Calculated properties

Compound  Symmetry  Case  Method  Remark  C_Q(⁶⁹Ga) [MHz]  ∫(ρ↑ − ρ↓) dV over the atom's Voronoi cell [electrons]
monoclinic Ga₂O₃  -  Br_O center, charge +2, spin 1/2, on the O site with 3 Ga at a mean 1.91 Å, about C1 symmetry, nucleus: Ga with 5 O at 1.90 to 2.07 Å and 1 Br at 2.49 Å, 3.83 Å from the atom with the most spin  DD-PBE0 on HSE06 geometries  this charge is never the stable one  -9.59  -0.001
wurtzite GaN  P63mc  F on N's site next to Li on Ga's site, charge +1, spin 1/2, about Cs symmetry, nucleus: Ga with 4 N at 1.94 to 1.95 Å, 4.39 Å from the atom with the most spin, mean of 2 alike  r2SCAN on HSE06 geometries  -  2.60  0.001